- BiAgSr (P63/mmc, no. 194): r2SCAN formation energy -0.72 eV/atom
- Co2Ge3 (C2/c, no. 15), (100) facet: r2SCAN surface energy 1.20 J/m2
- Al3Cu2Ca (P6/mmm, no. 191): r2SCAN resistivity at 300 K 8.8 μΩ cm
- Fe2Ca2N3 (C2/m, no. 12): r2SCAN free path beyond which half of the heat is carried at 300 K by the Boltzmann equation in r2SCAN 27.5 nm, share of the heat-carrying phonons' scattering that is by four-phonon collisions at 300 K by the Boltzmann equation in r2SCAN 6.3 %, share of the lattice thermal conductivity in r2SCAN at 300 K that is left in grains of 50 nm 59.8 %
- ErZnIn (P63/mmc): r2SCAN density 8.79 g/cm³, energy above competing phases 53 meV/atom, states at Fermi level 0.59 per eV per atom
- Cd2K3SbO6 (C2/m, no. 12): a thermal average over PBEsol's bands (fitted to HSE06's) electrons' conductivity mass on HSE06's bands 0.353 mₑ
- Al2MgSiN4 (I-42m, no. 121), temperature: 300: Boltzmann equation in PBEsol mean lattice thermal conductivity at 300 K by the Boltzmann equation in PBEsol 109.45 W/(m K), lattice thermal conductivity in its worst direction at 300 K by the Boltzmann equation in PBEsol 105.15 W/(m K), ratio of the best direction's lattice thermal conductivity to the worst's at 300 K by the Boltzmann equation in PBEsol 1.06, mean width of the phonons, as a share of their frequency, at 300 K by the Boltzmann equation in PBEsol 0.25 %, share of the lattice thermal conductivity that is tunnelling between modes at 300 K by the Boltzmann equation in PBEsol 0.20 %
- Zn2TeS (I-42d, no. 122): HSE06 magnetic moment 0.00 μB/atom
- Ba3SiO5 (I4/mcm, no. 140): r2SCAN with independent particles and HSE06's gap Abbe number 46.9, spread of the onset of absorption between polarisations 0.13 eV, electronic permittivity by independent particles 3.40, limiting solar efficiency of a film 500 nm thick 0.0 %, absorption coefficient at 589 nm 0.00 per μm
- In2Ca2Te5 (P-3m1, no. 164): rev-vdW-DF2 calculated band gap 0.00 eV
- C15 Al2Ca (Fd-3m, no. 227): linear response in r2SCAN electron-phonon coupling λ 0.34
- Cd4HgTe5 (R3m, no. 160): r2SCAN's bands fitted to HSE06's (with spin-orbit coupling) band gap of the bands used, in HSE06 with spin-orbit coupling 0.75 eV
- VS3 (P21/m, no. 11), (10-2) facet: r2SCAN+rVV10 (remark: may be polar) surface energy 0.42 J/m2
- CoTaTi2 (P4/mmm, no. 123): r2SCAN+rVV10 shear modulus 61 GPa, Young's modulus 163 GPa
- Tl2SnTeSe4 (I4/mcm): r2SCAN+rVV10 density 7.04 g/cm³, energy above competing phases -3 meV/atom, cohesive energy 3.05 eV/atom
- FeB2 (Pnma, no. 62): r2SCAN lattice thermal conductivity along a at 300 K by the Boltzmann equation in r2SCAN 50.54 W/(m K), lattice thermal conductivity along b at 300 K by the Boltzmann equation in r2SCAN 56.94 W/(m K), lattice thermal conductivity along c at 300 K by the Boltzmann equation in r2SCAN 51.65 W/(m K), free path beyond which half of the heat is carried at 300 K by the Boltzmann equation in r2SCAN 79.5 nm, mean lattice thermal conductivity with one isotope of each element at 300 K by the Boltzmann equation in r2SCAN 55.82 W/(m K), share of the heat-carrying phonons' scattering that is by four-phonon collisions at 300 K by the Boltzmann equation in r2SCAN 2.0 %